CaHOAt (C2/m); PBEsol; orientationally averaged electronic relative permittivity εr,∞: 4.196; long-wavelength refractive index n∞ averaged over polarisation directions: 2.048
alpha-PbO2-type silica; PBEsol; orientationally averaged electronic relative permittivity εr,∞: 3.553; long-wavelength refractive index n∞ averaged over polarisation directions: 1.885; vs experiment: SiO2 (amorphous): electronic permittivity 2.1; SiO2 (amorphous, fused quartz): refractive index 1.46 (visible)